{"compound": "amorphous In-Ga-Zn-O (In:Ga:Zn = 2:3:1)", "system": "O atom (bonded to 3 In and 1 Ga; 3.30 Å from the defect) at an O vacancy with one H 4.2 Å away (charge -1; as H on metal; the missing O was bonded to 2 In and 2 Ga; the metals nearest to the vacant site are In at 1.6 Å, Zn at 1.8 Å, Ga at 1.9 Å, Ga at 3.1 Å and Ga at 3.6 Å)", "method": "r2SCAN", "remark": "not checked against measurements; a learned potential made the glass; it may ionize in a larger cell; metals trap two of the electrons, and in HSE06 such forms are almost never as stable as charge +1; without the cell's charged background, about 0.2 eV higher per unit of positive charge; with the core hole its sign may differ", "initial-state O 1s core-level binding energy shift relative to the O average in the defect-free film [eV]": 0.35, "ΔEB(O 1s, initial state) with respect to the same site in the defect-free cell [eV]": -0.12}
{"compound": "amorphous Ga-Zn oxide (Ga:Zn = 2:1)", "system": "O atom (bonded to 1 Ga and 2 Zn; 3.06 Å from the defect) at an O vacancy holding one H (charge +1; as H on metal; the missing O was bonded to 2 Ga and 1 Zn; nearest metals Zn at 1.9 Å, Ga at 2.0 Å, Ga at 2.5 Å, Ga at 3.1 Å and Ga at 3.2 Å)", "method": "r2SCAN", "remark": "not checked against measurements; a learned potential made the glass; without the cell's charged background, about 0.2 eV higher per unit of positive charge; with the core hole its sign may differ", "initial-state O 1s core-level binding energy shift relative to the O average in the defect-free film [eV]": -0.16, "ΔEB(O 1s, initial state) with respect to the same site in the defect-free cell [eV]": 0.18}
{"compound": "amorphous indium zinc oxide with an atomic In:Zn ratio of 1:2", "system": "O atom (bonded to 2 In and 2 Zn; to 1 In and 3 Zn without the defect; 2.56 Å from the defect) at interstitial H (charge +1; as a hydroxyl; nearest metals Zn at 2.3 Å, Zn at 2.4 Å, Zn at 2.5 Å, In at 2.6 Å and Zn at 2.7 Å)", "method": "r2SCAN", "remark": "not checked against measurements; a learned potential made the glass; includes a lasting rearrangement of the glass; without the cell's charged background, about 0.2 eV higher per unit of positive charge; with the core hole its sign may differ", "initial-state O 1s core-level binding energy shift relative to the O average in the defect-free film [eV]": 0.05, "ΔEB(O 1s, initial state) with respect to the same site in the defect-free cell [eV]": 0.09}
{"compound": "low-density amorphous InGaZnO4 (5.24 g/cm³)", "system": "O atom (bonded to 2 In and 2 Zn; 3.01 Å from the defect) at an O vacancy with one H 3.9 Å away (charge -1; as H on metal; the missing O was bonded to 2 In and 1 Ga; the metals nearest to the vacant site are In at 1.6 Å, In at 2.0 Å, In at 2.9 Å, In at 3.5 Å and Ga at 3.5 Å)", "method": "r2SCAN", "remark": "not checked against measurements; a learned potential made the glass; metals trap two of the electrons, and in HSE06 such forms are almost never as stable as charge +1; without the cell's charged background, about 0.2 eV higher per unit of positive charge; with the core hole its sign may differ", "initial-state O 1s core-level binding energy shift relative to the O average in the defect-free film [eV]": 0.38, "ΔEB(O 1s, initial state) with respect to the same site in the defect-free cell [eV]": -0.08}
{"compound": "amorphous In-Ga-Zn-O (In:Ga:Zn = 1:3:2)", "system": "O atom (bonded to 2 In and 1 Zn; to 2 In and 2 Zn without the defect; 3.78 Å from the defect) at interstitial H (charge +1; as a hydroxyl; nearest metals Ga at 2.3 Å, Zn at 2.4 Å, Zn at 2.4 Å, Ga at 2.7 Å and Zn at 2.7 Å)", "method": "r2SCAN", "remark": "not checked against measurements; a learned potential made the glass; without the cell's charged background, about 0.2 eV higher per unit of positive charge; with the core hole its sign may differ", "initial-state O 1s core-level binding energy shift relative to the O average in the defect-free film [eV]": -0.64, "ΔEB(O 1s, initial state) with respect to the same site in the defect-free cell [eV]": -0.13}
{"compound": "amorphous indium gallium oxide with an atomic In:Ga ratio of 1:1", "system": "O atom (bonded to 2 In and 1 Ga; 3.83 Å from the defect) at interstitial H (charge -1; as H on metal; nearest metals Ga at 1.8 Å, In at 1.9 Å, In at 3.0 Å, In at 3.6 Å and In at 3.7 Å)", "method": "r2SCAN", "remark": "not checked against measurements; a learned potential made the glass; usually not the lowest form at this charge; includes a lasting rearrangement of the glass; without the cell's charged background, about 0.2 eV higher per unit of positive charge; with the core hole its sign may differ", "initial-state O 1s core-level binding energy shift relative to the O average in the defect-free film [eV]": -0.16, "ΔEB(O 1s, initial state) with respect to the same site in the defect-free cell [eV]": -0.12}
{"compound": "amorphous indium zinc oxide with an atomic In:Zn ratio of 1:1", "system": "O atom (bonded to 3 In; to 4 In without the defect; 3.28 Å from the defect) at an O vacancy (charge +2; the missing O was bonded to 4 In; nearest metals In at 2.3 Å, In at 2.5 Å, In at 2.7 Å, In at 2.8 Å and Zn at 3.1 Å)", "method": "r2SCAN", "remark": "not checked against measurements; a learned potential made the glass; includes a lasting rearrangement of the glass; without the cell's charged background, about 0.2 eV higher per unit of positive charge; with the core hole its sign may differ", "initial-state O 1s core-level binding energy shift relative to the O average in the defect-free film [eV]": -0.32, "ΔEB(O 1s, initial state) with respect to the same site in the defect-free cell [eV]": 0.11}
{"compound": "amorphous In-Ga-Zn-O (In:Ga:Zn = 3:2:1)", "system": "O atom (bonded to 2 In and 1 Ga; 2.87 Å from the defect) at interstitial H (charge -1; as H on metal; nearest metals In at 1.9 Å, In at 1.9 Å, Zn at 2.3 Å, In at 2.7 Å and Ga at 3.3 Å)", "method": "r2SCAN", "remark": "not checked against measurements; a learned potential made the glass; usually not the lowest form at this charge; without the cell's charged background, about 0.2 eV higher per unit of positive charge; with the core hole its sign may differ", "initial-state O 1s core-level binding energy shift relative to the O average in the defect-free film [eV]": -0.20, "ΔEB(O 1s, initial state) with respect to the same site in the defect-free cell [eV]": -0.17}
{"compound": "amorphous In-Ga-Zn-O (In:Ga:Zn = 3:1:1)", "system": "O atom (bonded to 3 In and 1 Ga; 3.47 Å from the defect) at an O vacancy with one H 2.2 Å away (charge -1; as H on metal; the missing O was bonded to 4 In; the metals nearest to the vacant site are In at 1.8 Å, In at 2.0 Å, In at 2.4 Å, In at 2.6 Å and In at 3.7 Å)", "method": "r2SCAN", "remark": "not checked against measurements; a learned potential made the glass; it may ionize in a larger cell; metals trap two of the electrons, and in HSE06 such forms are almost never as stable as charge +1; without the cell's charged background, about 0.2 eV higher per unit of positive charge; with the core hole its sign may differ", "initial-state O 1s core-level binding energy shift relative to the O average in the defect-free film [eV]": 0.46, "ΔEB(O 1s, initial state) with respect to the same site in the defect-free cell [eV]": -0.09}
{"compound": "amorphous indium gallium oxide with an atomic In:Ga ratio of 1:5", "system": "O atom (bonded to 3 Ga; 2.69 Å from the defect) at interstitial H (charge -1; as H on metal; nearest metals Ga at 1.6 Å, Ga at 2.3 Å, Ga at 2.4 Å, Ga at 2.9 Å and In at 3.2 Å)", "method": "r2SCAN", "remark": "not checked against measurements; a learned potential made the glass; usually not the lowest form at this charge; without the cell's charged background, about 0.2 eV higher per unit of positive charge; with the core hole its sign may differ", "initial-state O 1s core-level binding energy shift relative to the O average in the defect-free film [eV]": 0.31, "ΔEB(O 1s, initial state) with respect to the same site in the defect-free cell [eV]": -0.04}
{"compound": "amorphous gallium zinc oxide with an atomic Ga:Zn ratio of 1:1", "system": "O atom (bonded to 2 Ga and 1 Zn; 3.69 Å from the defect) at interstitial H (charge +1; as a hydroxyl; nearest metals Ga at 2.4 Å, Ga at 2.4 Å, Zn at 2.5 Å, Zn at 2.6 Å and Zn at 2.9 Å)", "method": "r2SCAN", "remark": "not checked against measurements; a learned potential made the glass; without the cell's charged background, about 0.2 eV higher per unit of positive charge; with the core hole its sign may differ", "initial-state O 1s core-level binding energy shift relative to the O average in the defect-free film [eV]": 0.64, "ΔEB(O 1s, initial state) with respect to the same site in the defect-free cell [eV]": 0.27}
{"compound": "amorphous indium gallium oxide with an atomic In:Ga ratio of 1:2", "system": "O atom (bonded to 3 In and 1 Ga; 3.47 Å from the defect) at interstitial H (charge +1; as a hydroxyl; nearest metals Ga at 2.3 Å, In at 2.7 Å, Ga at 3.1 Å, In at 3.3 Å and Ga at 3.3 Å)", "method": "r2SCAN", "remark": "not checked against measurements; a learned potential made the glass; without the cell's charged background, about 0.2 eV higher per unit of positive charge; with the core hole its sign may differ", "initial-state O 1s core-level binding energy shift relative to the O average in the defect-free film [eV]": 0.19, "ΔEB(O 1s, initial state) with respect to the same site in the defect-free cell [eV]": 0.16}